Task: estimate the BEEF-vdW result for ZrWSn2Se4S4 in P-1, triclinic.
Answer: formation enthalpy -0.60 eV per atom

Task: estimate the rev-vdW-DF2 result for HfZrZnIn in I4/mmm.
Answer: formation enthalpy -0.27 eV per atom

Task: estimate the DFT-PBEsol result for Ti5Ga in Cmmm, orthorhombic.
Answer: formation enthalpy -0.22 eV per atom

Task: estimate the TM result for Mn3Si (trimanganese silicide) in Pm-3n, cubic (remark: doubtful).
Answer: formation enthalpy -0.32 eV per atom
Measurements on Mn3Si (Fm-3m) find a formation enthalpy of -114 kJ/mol (298 K).

Q: What does DFT-r2SCAN give for Cu2SiO3 in Cmc21, orthorhombic (remark: doubtful)?
A: The formation enthalpy is -1.65 eV per atom.

Task: estimate the SCAN result for LuZrF6 in Fm-3m, cubic (remark: doubtful: it includes the strain energy of another functional's geometry).
Answer: formation enthalpy -3.90 eV per atom

Task: estimate the PET-OMAD-S (machine-learned potential) result for ordered Cd0.2Hg0.8Se in I-4, tetragonal.
Answer: formation enthalpy -0.27 eV per atom

Q: What does DFT-HSE06 give for Ta2NbWO6 in R3, rhombohedral?
A: The formation enthalpy is -1.92 eV per atom.

Task: estimate the DFT-r2SCAN result for LuSeF in P4/nmm, tetragonal.
Answer: formation enthalpy -3.05 eV per atom

Q: What does SevenNet-0 (machine-learned potential) give for Nb2VRh in Ama2?
A: The formation enthalpy is -0.22 eV per atom.

Q: What does DFT-PBEsol give for MgTiPt2 in P4/mmm?
A: The formation enthalpy is -0.90 eV per atom.

Task: estimate the DFT (LDA) result for Al5P3Bi2 in R3m, rhombohedral.
Answer: formation enthalpy -0.27 eV per atom

Task: estimate the DFT-PBEsol result for Fr2RbBiF6 in Fm-3m, cubic.
Answer: formation enthalpy -2.61 eV per atom

Q: What does r2SCAN+D3(BJ) give for V3Pt5 in Amm2, orthorhombic (remark: doubtful: it includes the strain energy of another functional's geometry)?
A: The formation enthalpy is -0.52 eV per atom.

Q: What does PET-OMat-S (machine-learned potential) give for BaSrLaCa3 in I4/mmm, tetragonal?
A: The formation enthalpy is 0.08 eV per atom.

Task: estimate the BEEF-vdW result for Cs2CdSnCl6 in Fm-3m.
Answer: formation enthalpy -1.64 eV per atom

Task: estimate the DFT-PBEsol result for Sc3IrRuTl in I4/mmm, tetragonal.
Answer: formation enthalpy -0.69 eV per atom

Q: What does DFT-PBEsol give for ordered ZrTe0.75Se0.25 in I4mm, tetragonal?
A: The formation enthalpy is -1.01 eV per atom.

Q: What does DFT-HSE06 give for CsKAgF5 in Pmmm, orthorhombic (remark: doubtful: it relaxed to a cell whose proportions differ from the given one's by over 8%)?
A: The formation enthalpy is -1.96 eV per atom.

Task: estimate the DFT (LDA) result for CaCuCN in P4/nmm, tetragonal (remark: doubtful: it includes the strain energy of another functional's geometry).
Answer: formation enthalpy -0.45 eV per atom

Q: What does PET-OMat-S (machine-learned potential) give for CdZnSeTe in P3m1, trigonal?
A: The formation enthalpy is -0.53 eV per atom.

Q: What does PET-OMat-S (machine-learned potential) give for Zr4MgSn in I422, tetragonal?
A: The formation enthalpy is -0.11 eV per atom.

Q: What does SevenNet-l3i5 (machine-learned potential) give for ordered Ba0.8Ca0.2O in I4/m, tetragonal?
A: The formation enthalpy is -2.54 eV per atom.

Task: estimate the DFT (LDA) result for In3AlP2Sb2 in Cmm2, orthorhombic.
Answer: formation enthalpy -0.17 eV per atom